[LDA] manganese platinum sulfide Mn3PtS8 (space group R-3m, No. 166), nanosheet, 1-layer slab: maximum local spin moment = 2.962 μ_B
[r²SCAN+rVV10] double perovskite CoCa2TeO6 (010) surface, 11.2 Å thin film: maximum local spin moment = 2.867 μ_B
[r²SCAN+rVV10] titanium manganese sulfide TiMnS4 (space group P2/m, No. 10), nanosheet, layer count 2: maximum local spin moment = 3.043 μ_B, density of states within about 0.2 eV of the Fermi energy = 0.078 states/eV per atom, degree of spin polarisation around E_F = 67.00 %
[r²SCAN] ordered Sr0.5Ca0.5CuF4 (space group I-4, No. 82): maximum local spin moment = 0.783 μ_B
[HISS] barium strontium chromium oxide BaSrCrO4 (space group P2_1/m, No. 11), (010) facet, 14.4 Å thin film: maximum local spin moment = 1.636 μ_B
[PBEsol] Sc-Zr-In compound Sc2ZrIn, (100)-oriented slab, film thickness ca. 13 Å, Miller indices {110} in the underlying tetragonal lattice, Er substitution at the outermost Sc positions (remark: doubtful): maximum local spin moment = 2.358 μ_B
[HSE12] IrCs2ClBr5 (space group I4mm, No. 107): maximum local spin moment = 0.770 μ_B
[r²SCAN+rVV10] magnesium manganese sulfide Mg5MnS6 (space group C2/m, No. 12), substitutional Bi on the Mn site (Bi_{Mn}), substituted fraction x = 1/4: maximum local spin moment = 4.511 μ_B